## NaCl-type LaTe(110) surface, slab thickness = 13.6 Å
DFT (r2SCAN) results
specific surface energy: 0.74 J/m2

## V2Si3C5 in P3m1, neutral Si vacancy (site 2 of 3), 40-atom cell
DFT (PBE) results
average outward breathing displacement of the defect's nearest neighbours: 0.245 angstrom
greatest distance moved by any host atom: 0.269 angstrom

## HfSnO₄ (hafnium tin oxide) in P4̄2₁m, (100) surface, slab thickness = 9.7 Å
DFT (PBE) results
specific surface energy: 1.17 J/m2

## ordered Mg₀.₇₅Zn₀.₂₅S in P6̄m2, In at the Zn position (In_Zn), 1 out of 4
DFT (PBE) results
remark: doubtful: the moment doesn't fit the electron count, so bands are partly filled on this k-mesh
net spin magnetisation per cell: 0.555 μB
largest atomic spin magnetic moment: 0.190 μB

## Co-Pt-Ni compound CoPt₂Ni in Pmmm, (110) surface, slab thickness = 6.5 Å
DFT (r2SCAN) results
remark: doubtful: it includes the strain energy of another functional's geometry
specific surface energy: 1.76 J/m2

## ordered WS₁.₅Se₀.₅ in Cm, freestanding sheet, 2-layer
DFT (r2SCAN) results
calculated E_g^dir: 1.650 eV

## GeSi3O8 in Cmmm, (100) surface, 9.1 Å film
DFT (PBE) results
mean nearest-neighbour distance: 1.761 angstrom
geometric slab thickness excluding atomic radii: 8.467 angstrom
shortest interatomic contact: 1.689 angstrom

## NaSnP (sodium tin phosphide) in Cmc2₁, Ge at the P position (Ge_P), ε_biaxial = +1%, strain plane (101̄0) in the ordered-cell basis, doping level 1/8
MACE-MPA-0 (machine-learned potential) results
substitution energy E_sub: 0.74 eV

## ScSbSe2Te in R3m, sheet, 1 layer
hybrid DFT (HSE06) results
remark: doubtful
CBM depth below vacuum: 3.92 eV

## MoO₃-II, freestanding sheet, thickness 1 layer
vdW-DF-cx results
CBM effective mass: 0.57 mₑ

## MgTe, (10-10) film, about 12 Å thick, with S for the outermost Te
PBE+D3(BJ) results
CBM depth below vacuum: 3.38 eV

## ZnO (zinc oxide) in F4̄3m, neutral O vacancy defect (Vac_O), supercell of 32 atoms, under zinc-rich conditions
r2SCAN+D4 results
formation energy: 0.84 eV

## MnSe in R-3m
DFT (PBE) results
unit-cell edge length a: 3.823 angstrom
unit-cell parameter c: 9.321 angstrom

## Cs2GeI6 in Fm-3m, (111) surface, 19.6 Å film
DFT (PBEsol) results
specific surface energy: 0.07 J/m2

## Ta₂O₅ (tantalum oxide) in Cmmm, (010) surface, slab thickness = 19.7 Å
DFT (PBE) results
CBM depth below vacuum: 4.64 eV
experiment: Ta2O5 (phase not stated): electron affinity 3.3 eV

## ordered Hf₀.₂₅Zr₀.₅Ti₀.₂₅O₂ in Cmm2
DFT (PBE) results
average volume per atom: 12.4 Å³ per atom